Simulation summary

1. cubic InBSeF4 (F-43m, no. 216): PBEsol formation energy per atom -1.92 eV per atom
2. fluorite-type SiO2 (Fm-3m): PBEsol formation energy per atom -1.76 eV per atom; vs observed: SiO2 (phase not stated): formation enthalpy -217.7 kcal/mol (298 K, crystalline)
3. cubic Cd3Na2Se4 (P-43m, no. 215): PET-OMat-S (machine-learned potential) formation energy per atom -0.73 eV per atom
4. tetragonal Pt2CoRuSi8 (P4mm, no. 99): r2SCAN (remark: doubtful: it includes the strain energy of another functional's geometry) formation energy per atom -0.40 eV per atom
5. cubic GaMn3N (Pm-3m, no. 221), FM: r2SCAN (remark: doubtful: it includes the strain energy of another functional's geometry) formation energy per atom -0.11 eV per atom
6. orthorhombic Co3ErSi2 (Imma, no. 74): PBE formation energy per atom -0.73 eV per atom
7. hexagonal Tl3InC3 (P-6m2, no. 187): PW91 (remark: doubtful: it includes the strain energy of another functional's geometry) formation energy per atom 1.49 eV per atom
8. trigonal MoTiSe2Te2 (P3m1, no. 156): MACE-MPA-0 (machine-learned potential) (remark: doubtful: it includes the strain energy of another functional's geometry) formation energy per atom -0.63 eV per atom